Relaxed structures from a DFT study of perovskite BaZrO3 with 1 Ga for Zr and 1 interstitial H in 8 formula units; lowest arrangement found, stress-free

They can include metastable forms, forms that only their symmetry keeps from distorting, and reference structures, such as a clean host or a free molecule. Many lattices were held, and may come from another functional. Learned potentials proposed many of the starting structures, and made any amorphous part.

A crystal, started in the perovskite structure (8 Ba, 1 Ga, 1 H, 24 O and 7 Zr atoms), relaxed in PBEsol with the lattice free:
41
Lattice="8.3468 0.0012 -0.0406 0.0012 8.3471 -0.0003 -0.0405 -0.0003 8.2904" pbc="T T T"
O 2.318 6.262 -0.007
O 4.197 2.084 1.884
O 0.034 6.255 1.862
Zr 6.284 2.08 2.04
Zr 2.115 6.253 2.048
Zr 6.302 6.254 2.013
O 6.289 8.342 2.005
Zr 2.138 2.08 2.094
O 2.107 4.166 2.078
O 6.296 4.165 2.068
O 2.113 8.34 2.095
O 4.201 6.251 2.231
O 0.034 2.076 2.26
O 6.054 2.05 4.114
Ba 4.206 4.244 4.082
O 1.92 6.246 4.133
O 6.457 6.282 4.104
Ba 4.204 8.26 4.084
O 2.381 2.086 4.236
Ba 0.076 4.168 4.163
Ba 0.078 8.339 4.162
H 3.713 2.081 5.308
O 4.169 6.253 6.004
O 0.008 2.078 6.064
O 6.246 4.158 6.143
O 2.042 0.025 6.24
O 6.242 0.001 6.204
O 4.109 2.081 6.234
Zr 6.352 2.08 6.157
Zr 2.086 6.253 6.21
Zr 6.269 6.253 6.184
Ga 1.915 2.079 6.298
O 2.041 4.133 6.255
O -0.005 6.253 6.403
Ba 4.123 0.024 8.213
O 6.321 2.109 8.229
Ba 4.12 4.133 8.212
O 6.042 6.221 8.245
Ba 0.036 0.008 8.278
O 1.93 2.072 8.277
Ba 0.035 4.152 8.278

A crystal, started in the perovskite structure (Ba8GaZr7HO24), relaxed in r2SCAN+rVV10 with the lattice free:
{"group": "Pm", "cell": {"a": 8.327, "b": 8.358, "c": 8.385, "beta": 90.5}, "sites": [["Ba", "2c", 0.0012, 0.2514, 0.9909], ["Ba", "2c", 0.0065, 0.2537, 0.5017], ["Ba", "2c", 0.4976, 0.2505, 0.9882], ["Ba", "2c", 0.5051, 0.24, 0.4947], ["Ga", "1b", 0.2395, 0.5, 0.7664], ["H", "1b", 0.3585, 0.5, 0.5504], ["O", "1a", 0.0019, 0, 0.2566], ["O", "1a", 0.2413, 0, 0.9967], ["O", "1a", 0.2611, 0, 0.4969], ["O", "1a", 0.5003, 0, 0.7549], ["O", "1a", 0.5013, 0, 0.237], ["O", "1a", 0.7409, 0, 0.4958], ["O", "1a", 0.7615, 0, 0.9948], ["O", "1a", 0.9998, 0, 0.7362], ["O", "1b", 0.0017, 0.5, 0.7564], ["O", "1b", 0.0037, 0.5, 0.2462], ["O", "1b", 0.2498, 0.5, 0.504], ["O", "1b", 0.2595, 0.5, 0.9949], ["O", "1b", 0.4879, 0.5, 0.7231], ["O", "1b", 0.4997, 0.5, 0.2634], ["O", "1b", 0.7364, 0.5, 0.9951], ["O", "1b", 0.7612, 0.5, 0.4963], ["O", "2c", 0.2459, 0.255, 0.7509], ["O", "2c", 0.2517, 0.2511, 0.2483], ["O", "2c", 0.7478, 0.2501, 0.7459], ["O", "2c", 0.7509, 0.2503, 0.2454], ["Zr", "1a", 0.2498, 0, 0.7465], ["Zr", "1a", 0.2506, 0, 0.2453], ["Zr", "1a", 0.7517, 0, 0.7458], ["Zr", "1a", 0.7533, 0, 0.2439], ["Zr", "1b", 0.2527, 0.5, 0.2347], ["Zr", "1b", 0.7464, 0.5, 0.7432], ["Zr", "1b", 0.7503, 0.5, 0.2464]]}

A crystal, started in the perovskite structure (8 Ba, 1 Ga, 1 H, 24 O and 7 Zr atoms), relaxed in LDA with the lattice free:
41
Lattice="8.2851 0.0071 -0.043 0.0071 8.276 -0.0013 -0.043 -0.0014 8.2223" pbc="T T T"
O 2.315 6.244 -0.009
O 0.039 6.205 1.838
O 4.17 2.079 1.877
O 6.246 8.275 1.869
Zr 6.24 2.067 2.02
O 2.091 4.132 2.03
Zr 2.104 6.202 2.03
Zr 6.26 6.206 1.993
Zr 2.123 2.064 2.077
O 2.106 8.272 2.111
O 0.038 2.053 2.237
O 6.265 4.133 2.161
O 4.176 6.2 2.214
Ba 4.179 4.207 4.044
Ba 0.079 0 4.131
O 6.026 1.923 4.075
Ba 0.076 4.131 4.132
O 1.906 6.165 4.098
O 6.418 6.336 4.068
Ba 4.17 8.19 4.057
O 2.366 2.096 4.21
H 3.644 2.075 5.235
O 4.142 6.197 5.948
O 0.009 2.052 6.026
O 6.211 4.126 5.979
Zr 6.296 2.066 6.103
Zr 6.224 6.204 6.132
O 2.032 0.032 6.161
O 4.077 2.072 6.157
O 2.021 4.092 6.233
Zr 2.073 6.2 6.159
Ga 1.899 2.061 6.252
O 6.191 8.279 6.261
O -0.001 6.202 6.357
Ba 4.09 0.031 8.144
Ba 4.078 4.09 8.139
Ba 0.035 0.012 8.211
O 1.929 2.026 8.207
O 6.261 2.2 8.159
Ba 0.029 4.119 8.211
O 6.001 6.049 8.174
